formula & symmetry & case & method & remark & result \\
\hline
orthorhombic Fe-Co-Ni compound Fe₂CoNi₃(100) slab & Cmmm & 6.9 Å film & DFT-PBEsol & doubtful & spin polarisation near the Fermi level -64.92 % \\
FeNi5 & Cmmm & (010) surface, 15.6 Å film & HSEsol & doubtful & spin polarisation near the Fermi level -35.80 % \\
tetragonal Cr-Ni compound CrNi₅(101) slab & P4/mmm & 9.5 Å film & HSE12 & doubtful & spin polarisation near the Fermi level -2.46 % \\
rhombohedral sodium barium iridium oxide NaBa₃IrO₆ & R-3c & neutral vacancy on the barium sublattice, 44-atom cell & DFT-PBEsol & - & spin polarisation near the Fermi level -56.34 % \\
tetragonal Ru-Co-Cu-Al compound Ru₂CoCu₂Al₅ & P4mm & nickel atom occupying a cobalt lattice site, 1 in 4 & r²SCAN+rVV10 & - & spin polarisation near the Fermi level 0.29 %; largest spin moment on one atom 0.855 μB \\
In3TiSn2O6 & C2/m & - & DFT-r2SCAN & doubtful & spin polarisation near the Fermi level -5.65 % \\
tetragonal rubidium cobalt fluoride (RbCoF₃) & P4/mmm & iron atom occupying a cobalt lattice site, 1 in 6 & DFT-r2SCAN & - & spin polarisation near the Fermi level -4.70 %; net spin moment of the cell 1.332 μB; largest spin moment on one atom 3.888 μB \\
hexagonal tantalum iron boride TaFeB₄(11-20) slab & P6/mmm & 4.6 Å film & DFT-r2SCAN & - & spin polarisation near the Fermi level -2.19 %; largest spin moment on one atom 2.092 μB \\
tetragonal KNaLiNiO₂ & I-4m2 & - & DFT-r2SCAN & - & spin polarisation near the Fermi level -100 %; largest spin moment on one atom 0.771 μB; energy of mixing from KNa2NiO2 and KLi2NiO2 in the I4/mmm structure 35.11 meV/atom \\
monoclinic europium lanthanum iodide EuLaI₄ & C2/c & chlorine atom occupying an iodine lattice site (site 2 of 2), 1 in 16 & DFT-PBEsol & - & spin polarisation near the Fermi level 15.77 %; net spin moment of the cell 28.25 μB; largest spin moment on one atom 6.950 μB \\
MgPt2Ni & I4/mmm & (100) surface, 7.8 Å film & DFT-r2SCAN & doubtful & spin polarisation near the Fermi level -43.68 % \\
FeCoNi4 & Pmm2 & (110) surface, 6.0 Å film & HISS & doubtful & spin polarisation near the Fermi level 2.82 % \\